At the rev-vdW-DF2 level, the reaction Ru(cymene)* + O* → Ru* + cyclo[C(CH(CH3)2)CHCHC(CH3)(O)CHCH]* on Ru(10-15) (cymene: p-cymene) (remark: this method missed its lab check; only an estimate, as no saddle converged) shows an E_a relative to separately adsorbed reactants of 2.99 eV.

According to optB88-vdW//rev-vdW-DF2, the surface reaction Zn(C₂H₅)₂F(ads) + MoF₅(ads) → Mo(C₂H₅)F₅(ads) + Zn(C₂H₅)F(ads) on Mo(110) (remark: the same calculation in rev-vdW-DF2 missed its lab check; a bond is so stretched that an adsorbate may be little more than its pieces; the barrier may be far too high, as the path may not begin at the reactant's lowest pose; only an estimate, as no saddle converged; a reactant or product has no intact minimum) has an E_a relative to separately adsorbed reactants of 0.87 eV.

According to r²SCAN+rVV10//rev-vdW-DF2, the reaction Co(iPr-amd)* + H* → Co* + HiPr-amd* on Co(0001) (HiPr-amd: N,N'-diisopropylacetamidine, iPr-amd: N,N'-diisopropylacetamidinate) (remark: the same calculation in rev-vdW-DF2 missed its lab check; its magnetic state may differ from rev-vdW-DF2's; the saddle is only one stage's, and another may be higher; DFT didn't follow the whole path) has an E_a relative to separately adsorbed reactants of 1.82 eV.

According to r²SCAN+rVV10//rev-vdW-DF2, the ALD surface step BH₃* + F* → BH₂* + HF* on Ir(111) with 7.8 nm⁻² of preadsorbed F (cell cross-section 1.03 nm^2) (remark: the same calculation in rev-vdW-DF2 missed its lab check on clean surfaces' barriers) has an E_a relative to separately adsorbed reactants of 0.65 eV and a TS energy shift, covered minus clean surface, gas-referenced of 0.11 eV.

At the RPBE//rev-vdW-DF2 level, the surface step H₂* + Cl* → HCl* + H* on an Rh(111) slab carrying 7.0 preadsorbed Cl atoms per nm² (cell cross-section 1.01 nm^2) shows an E_a relative to separately adsorbed reactants of 0.94 eV and a reverse activation barrier from the separately adsorbed products of 1.38 eV.

According to RPBE//rev-vdW-DF2, TiBr₄* + AlCl₃* -> AlBrCl₃* + TiBr₃* on γ-TiAl(110) with Al termination (remark: close to its periodic image, so may depend on the cell's size; further bonds break past the saddle) has an E_a relative to separately adsorbed reactants of 1.11 eV.

According to r²SCAN+rVV10//rev-vdW-DF2, the Langmuir–Hinshelwood reaction between Al(N(CH₃)₂)3* and ScCl₃* yielding Al(N(CH₃)₂)3Cl* and ScCl₂* on the Al/Sc-terminated Al₃Sc(111) slab (remark: the same calculation in rev-vdW-DF2 missed its lab check) has an E_a relative to separately adsorbed reactants of 1.30 eV.

According to RPBE//rev-vdW-DF2, AlCl₂* + CuI* → AlCl₂I* + Cu* on θ-CuAl₂(001) (Al termination) (remark: the saddle is only one stage's, and another may be higher; DFT didn't follow the whole path) has an E_a relative to separately adsorbed reactants of 0.67 eV.

At the optB88-vdW//rev-vdW-DF2 level, the reaction Ni(CH2CHCH2)* + H* → Ni* + CH3CHCH2* on Ni-terminated δ-Ni2Si(100) (axes b < a < c) (remark: the same calculation in rev-vdW-DF2 missed its lab check; the saddle is only one stage's, and another may be higher; DFT didn't follow the whole path) shows an E_a relative to separately adsorbed reactants of 0.49 eV.

At the rev-vdW-DF2 level, the reaction NH3* + O* → NH2* + OH* on Ni/Si-terminated NiSi(010) (axes b < a < c) (remark: this method missed its lab check) shows an E_a relative to separately adsorbed reactants of 0.49 eV.

At the optB88-vdW//rev-vdW-DF2 level, SiCl* + H* → HCl* + Si* on the silicon-terminated (10-12) surface of NbSi₂ (remark: the same calculation in rev-vdW-DF2 missed its lab check) shows an E_a relative to separately adsorbed reactants of 1.89 eV.